Simulation summary

Task: estimate the PET-OMat-S (machine-learned potential) result for Cu2InCoSe4 (I-42m) (remark: without LO-TO splitting).
Answer: ω_max(Γ) 252 1/cm

Q: What does r²SCAN+D3(BJ) give for Sn2Zn3Te5 (I-4m2)?
A: The directional harmonic mean hole mass ⟨1/mh*⟩⁻¹ is 0.343 m_0.

Q: What does BLYP give for CaZnGa2Al (I-4m2) (-1.5% biaxial strain in the (001) plane)?
A: The volume per atom is 20.3 A^3/atom.

Task: estimate the WC result for LaPd2Cd (R-3m).
Answer: DOS within ~0.2 eV of EF 0.529 states/eV per atom and ⟨vF⟩ 4.942 10⁵ m/s

Task: estimate the optPBE-vdW result for Ti2TaCN2 (Imm2).
Answer: volume per atom 10.3 A^3/atom

Q: What does r2SCAN give for InAl3PAs3 (Pmm2) (at 2 GPa) (remark: without LO-TO splitting)?
A: The ω_max(Γ) is 431 1/cm.

Q: What does MGGAC give for InAl3Sb2P2 (P3m1) (+1.5% strain applied along the [1-100] axis)?
A: The calculated band gap Eg is 1.13 eV.

Q: What does MACE-MPA-0 (machine-learned potential) give for AgGaTe2 (I-42d) (-2.25% strain along [110], no Poisson relaxation)?
A: The ΔE vs. the undeformed cell is 3.171 meV/atom and the stress along the uniaxial loading direction (positive for tension) is -1.450 GPa.

Task: estimate the WC result for Al2Ga2N2PAs (Fmm2).
Answer: DOS within ~0.4 eV of EF 0.145 states/eV per atom and mixing energy relative to Ga4N2PAs and Al4N2PAs in the I-42m structure -5.929 meV/atom

Q: What does PET-OMat-S (machine-learned potential) give for Cd2SnGeAs4 (I-4)?
A: The enthalpy of formation is -0.10 eV/atom.

Q: What does PBEsol give for TiIr2Al (I4/mmm)?
A: The volume per atom is 14.1 A^3/atom.

Task: estimate the MGGAC result for YHfAl6 (P-6m2).
Answer: DOS within ~0.2 eV of EF 0.255 states/eV per atom